DFT results

At the r2SCAN-D4//ωB97X-D3(BJ) level, the electron-induced ion-pair dissociation of gaseous MoF5(SH) into SH⁺ and MoF5⁻ (remark: not checked against measurements) shows a thermochemical threshold energy at 0 K of 9.15 eV.

According to PBE0-D3(BJ)//ωB97X-D3(BJ), the gas-phase dissociative ionization e⁻ + SnMeF → SnMe⁺ + F + 2 e⁻ (remark: not checked against measurements) has a thermochemical threshold energy at 0 K of 11.73 eV.